Simulation summary

MnPtO4 (C2/m); SevenNet-l3i5+D3(BJ) (machine-learned potential); Hill shear modulus 40.17 GPa; isotropic Young's modulus in the Voigt–Reuss–Hill (VRH) scheme 99.04 GPa; VRH Poisson's ratio 0.233
TaMnIrNi (Pmmm); PET-OMat-S (machine-learned potential); Hill shear modulus 104.3 GPa; isotropic Young's modulus in the Voigt–Reuss–Hill (VRH) scheme 265.3 GPa; VRH Poisson's ratio 0.272; longitudinal sound velocity v_l (polycrystalline) 4.759 km s⁻¹; aggregate shear-wave velocity V_S 2.666 km s⁻¹; Debye temperature from elastic constants 368.6 K
COSe (R3m); rVV10; Hill shear modulus 4.89 GPa; isotropic Young's modulus in the Voigt–Reuss–Hill (VRH) scheme 12.46 GPa; single-crystal elastic constant C11 13.07 GPa; single-crystal elastic constant C12 5.71 GPa; single-crystal elastic constant C13 2.36 GPa
Rb2ScSbSe4 (P2/m); r²SCAN; Hill shear modulus 24.48 GPa; isotropic Young's modulus in the Voigt–Reuss–Hill (VRH) scheme 61.06 GPa; VRH Poisson's ratio 0.247; longitudinal sound velocity v_l (polycrystalline) 3.972 km s⁻¹; aggregate shear-wave velocity V_S 2.301 km s⁻¹
SrAuGa6 (P4/mmm); MACE-MPA-0 (machine-learned potential); Hill shear modulus 23.96 GPa; isotropic Young's modulus in the Voigt–Reuss–Hill (VRH) scheme 63.05 GPa; single-crystal elastic constant C11 81.75 GPa; single-crystal elastic constant C12 38.81 GPa; single-crystal elastic constant C13 45.82 GPa; single-crystal elastic constant C33 91.36 GPa
KZn4As3 (P4/mmm); PET-OMat-S (machine-learned potential); Hill shear modulus 12.60 GPa; isotropic Young's modulus in the Voigt–Reuss–Hill (VRH) scheme 32.85 GPa; single-crystal elastic constant C11 70.71 GPa; single-crystal elastic constant C12 9.48 GPa; single-crystal elastic constant C13 15.13 GPa; single-crystal elastic constant C33 38.09 GPa
Hf5C4N (Immm); MACE-MPA-0 (machine-learned potential); Hill shear modulus 209.5 GPa; isotropic Young's modulus in the Voigt–Reuss–Hill (VRH) scheme 508.0 GPa; VRH Poisson's ratio 0.212; longitudinal sound velocity v_l (polycrystalline) 6.681 km s⁻¹; aggregate shear-wave velocity V_S 4.037 km s⁻¹; Debye temperature from elastic constants 575.1 K
Zn3Bi2S2Cl8 (C2/m); SevenNet-l3i5+D3(BJ) (machine-learned potential); Hill shear modulus 13.07 GPa; isotropic Young's modulus in the Voigt–Reuss–Hill (VRH) scheme 34.96 GPa; VRH Poisson's ratio 0.337
CuCd2ScTe4 (I-42m); PET-MAD-S 1.6 (machine-learned potential); Hill shear modulus 10.56 GPa; isotropic Young's modulus in the Voigt–Reuss–Hill (VRH) scheme 29.35 GPa; single-crystal elastic constant C11 54.15 GPa; single-crystal elastic constant C12 41.24 GPa; single-crystal elastic constant C13 40.07 GPa; single-crystal elastic constant C33 48.82 GPa
ZrMoSi (I4/mmm); PET-OMat-S (machine-learned potential); Hill shear modulus 70.34 GPa; isotropic Young's modulus in the Voigt–Reuss–Hill (VRH) scheme 185.7 GPa; relative energy E_rel (reference: Pnma structure) 67.07 meV per atom; VRH Poisson's ratio 0.320
pyrite-type PtP2 (Pa-3); GGA-PBEsol; Hill shear modulus 125.0 GPa; isotropic Young's modulus in the Voigt–Reuss–Hill (VRH) scheme 309.5 GPa; single-crystal elastic constant C11 430.5 GPa; single-crystal elastic constant C12 79.75 GPa; single-crystal elastic constant C44 99.43 GPa
Nb6NiAu (Pm-3); SevenNet-l3i5 (machine-learned potential); Hill shear modulus 46.99 GPa; isotropic Young's modulus in the Voigt–Reuss–Hill (VRH) scheme 130.2 GPa; single-crystal elastic constant C11 291.9 GPa; single-crystal elastic constant C12 139.0 GPa; single-crystal elastic constant C44 33.55 GPa; VRH Poisson's ratio 0.386
Pd7Hg (Fm-3m); GFN1-xTB (tight binding); Hill shear modulus 18.71 GPa; isotropic Young's modulus in the Voigt–Reuss–Hill (VRH) scheme 53.45 GPa; single-crystal elastic constant C11 136.7 GPa; single-crystal elastic constant C12 117.5 GPa; single-crystal elastic constant C44 29.23 GPa; VRH Poisson's ratio 0.428
MgAl2ZrO6 (P-3m1); SevenNet-0 (machine-learned potential); Hill shear modulus 65.66 GPa; isotropic Young's modulus in the Voigt–Reuss–Hill (VRH) scheme 174.6 GPa; single-crystal elastic constant C11 236.3 GPa; single-crystal elastic constant C12 108.9 GPa; single-crystal elastic constant C13 152.8 GPa; single-crystal elastic constant C33 243.0 GPa
CsGeBiBr6 (P312); PET-OMAD-S (machine-learned potential); Hill shear modulus 3.93 GPa; isotropic Young's modulus in the Voigt–Reuss–Hill (VRH) scheme 10.69 GPa; single-crystal elastic constant C11 19.10 GPa; single-crystal elastic constant C12 11.34 GPa; single-crystal elastic constant C13 8.83 GPa; single-crystal elastic constant C33 18.27 GPa
Cr3Co13 (Amm2); PET-OMat-S (machine-learned potential); Hill shear modulus 107.8 GPa; isotropic Young's modulus in the Voigt–Reuss–Hill (VRH) scheme 258.1 GPa; VRH Poisson's ratio 0.197; longitudinal sound velocity v_l (polycrystalline) 5.678 km s⁻¹; aggregate shear-wave velocity V_S 3.489 km s⁻¹; Debye temperature from elastic constants 518.6 K
FeAl2B2 (P4/mbm); SevenNet-0 (machine-learned potential); Hill shear modulus 78.17 GPa; isotropic Young's modulus in the Voigt–Reuss–Hill (VRH) scheme 202.8 GPa; single-crystal elastic constant C11 304.2 GPa; single-crystal elastic constant C12 149.0 GPa; single-crystal elastic constant C13 79.42 GPa; single-crystal elastic constant C33 284.6 GPa
HfNb2TiO8 (P2/m); MACE-MPA-0 (machine-learned potential); Hill shear modulus 75.62 GPa; isotropic Young's modulus in the Voigt–Reuss–Hill (VRH) scheme 201.7 GPa; VRH Poisson's ratio 0.334; longitudinal sound velocity v_l (polycrystalline) 6.998 km s⁻¹; aggregate shear-wave velocity V_S 3.495 km s⁻¹; Debye temperature from elastic constants 508.9 K
PbCo2F6 (P-31m); SevenNet-l3i5 (machine-learned potential); Hill shear modulus 20.19 GPa; isotropic Young's modulus in the Voigt–Reuss–Hill (VRH) scheme 54.76 GPa; single-crystal elastic constant C11 96.87 GPa; single-crystal elastic constant C12 57.54 GPa; single-crystal elastic constant C13 50.83 GPa; single-crystal elastic constant C33 69.97 GPa
Ta4Ni (I4/m); PET-OMat-S (machine-learned potential); Hill shear modulus 42.62 GPa; isotropic Young's modulus in the Voigt–Reuss–Hill (VRH) scheme 119.2 GPa; single-crystal elastic constant C11 235.3 GPa; single-crystal elastic constant C12 161.8 GPa; single-crystal elastic constant C13 177.6 GPa; single-crystal elastic constant C33 254.7 GPa
Lu6Ga2N (Fm-3m); MACE-MPA-0 (machine-learned potential); Hill shear modulus 32.86 GPa; isotropic Young's modulus in the Voigt–Reuss–Hill (VRH) scheme 83.37 GPa; single-crystal elastic constant C11 95.42 GPa; single-crystal elastic constant C12 42.31 GPa; single-crystal elastic constant C44 37.89 GPa; VRH Poisson's ratio 0.269
ZrAgGe2 (P4/nmm); PET-OMat-S (machine-learned potential); Hill shear modulus 48.57 GPa; isotropic Young's modulus in the Voigt–Reuss–Hill (VRH) scheme 124.8 GPa; single-crystal elastic constant C11 148.5 GPa; single-crystal elastic constant C12 92.76 GPa; single-crystal elastic constant C13 66.35 GPa; single-crystal elastic constant C33 130.4 GPa
Mg3MnO4 (Cmmm); r²SCAN; Hill shear modulus 110.1 GPa; isotropic Young's modulus in the Voigt–Reuss–Hill (VRH) scheme 270.4 GPa; maximum site-projected spin moment 4.342 μB; VRH Poisson's ratio 0.228; longitudinal sound velocity v_l (polycrystalline) 8.727 km s⁻¹; aggregate shear-wave velocity V_S 5.181 km s⁻¹
Ni3Cu7 (Cm); PET-OMat-S (machine-learned potential); Hill shear modulus 60.19 GPa; isotropic Young's modulus in the Voigt–Reuss–Hill (VRH) scheme 160.7 GPa; VRH Poisson's ratio 0.335; longitudinal sound velocity v_l (polycrystalline) 5.181 km s⁻¹; aggregate shear-wave velocity V_S 2.583 km s⁻¹; Debye temperature from elastic constants 383.1 K